{"formula": "O vacancy complexed with NH near the a-SiO2/β-Ga2O3(-201) heterointerface", "case": "1.0 Å on the β-Ga2O3 side of interface 1", "xc": "hybrid DFT (HSE06)", "remark": "one site in one model; the passivant doesn't stay bonded at the defect; this method missed its lab check", "isotropic N-14 hyperfine coupling of the atom with the most spin (charge state +1) [MHz]": 30.5}
{"formula": "N on O's site near the interface of amorphous Al2O3 on amorphous InGaZn4O7", "case": "0.0 Å into the amorphous Al2O3 from interface 1, at a site bonded to 2 Al + 2 Zn", "xc": "hybrid DFT (HSE06)", "remark": "one site in one model; this method missed its lab check", "isotropic N-14 hyperfine coupling of the atom with the most spin (charge state +2) [MHz]": 37.3}
{"formula": "interstitial O near the interface of SiO2 with GaN of either polarity", "case": "5.1 Å into the GaN from interface 2, the N face, (000-1), of GaN against SiO2, bonded to 4 Ga at charge +2, bonded to 3 Ga at charge -2", "xc": "hybrid DFT (HSE06)", "remark": "one site in one model; the defect moves or rebonds away from this site; this method missed its lab check", "isotropic N-14 hyperfine coupling of the atom with the most spin (charge state +1) [MHz]": 17.4}
{"formula": "N interstitial near the amorphous HfO2/amorphous In3GaZn2O8 interface", "case": "0.6 Å into the amorphous In3GaZn2O8 from interface 2, bonded to 2 O at charge +3, bonded to 2 Hf + 1 In + 1 O at charge -1", "xc": "hybrid DFT (HSE06)", "remark": "one site in one model; this method missed its lab check", "isotropic N-14 hyperfine coupling of the atom with the most spin (charge state 0) [MHz]": 33.7}
{"formula": "O vacancy with added NH near the a-HfO2/a-Al2O3 interface", "case": "z = 0.1 Å into amorphous Al2O3, with z = 0 at interface 1", "xc": "hybrid DFT (HSE06)", "remark": "one site in one model; the passivant doesn't stay bonded at the defect; this method missed its lab check", "isotropic N-14 hyperfine coupling of the atom with the most spin (charge state +5) [MHz]": 44.8}
{"formula": "V_O with added N near the a-La2O3/a-SiO2 interface", "case": "z = 1.8 Å into amorphous La2O3, with z = 0 at interface 1", "xc": "hybrid DFT (HSE06)", "remark": "one site in one model; the passivant doesn't stay bonded at the defect; this method missed its lab check", "isotropic N-14 hyperfine coupling of the atom with the most spin (charge state +3) [MHz]": 19.0}
{"formula": "N-on-O substitutional defect near the amorphous SiO2/amorphous InGaZnO4 heterointerface", "case": "at a depth of 1.3 Å in amorphous SiO2 from interface 1, with 2 Si and 1 Zn nearest neighbors", "xc": "hybrid DFT (HSE06)", "remark": "one site in one model; this method missed its lab check", "isotropic N-14 hyperfine coupling of the atom with the most spin (charge state 0) [MHz]": 29.0}
{"formula": "N-decorated V_O near the interface between the (100) face of orthorhombic HfO2 and amorphous SiO2", "case": "0.7 Å deep in the o-phase HfO2, relative to interface 1", "xc": "hybrid DFT (HSE06)", "remark": "one site in one model; this method missed its lab check", "isotropic N-14 hyperfine coupling of the atom with the most spin (charge state +2) [MHz]": 29.5}
{"formula": "N-on-O substitutional defect near the amorphous HfO2/amorphous InGa3Zn2O8 heterointerface", "case": "at a depth of 2.3 Å in amorphous InGa3Zn2O8 from interface 1, with 2 Ga and 1 In nearest neighbors", "xc": "hybrid DFT (HSE06)", "remark": "one site in one model; this method missed its lab check", "isotropic N-14 hyperfine coupling of the atom with the most spin (charge state 0) [MHz]": 34.2}
{"formula": "V_O with added N near the a-ZrO2/a-Al2O3 interface", "case": "z = 0.1 Å into amorphous Al2O3, with z = 0 at interface 1", "xc": "hybrid DFT (HSE06)", "remark": "one site in one model; this method missed its lab check", "isotropic N-14 hyperfine coupling of the atom with the most spin (charge state 0) [MHz]": 26.0}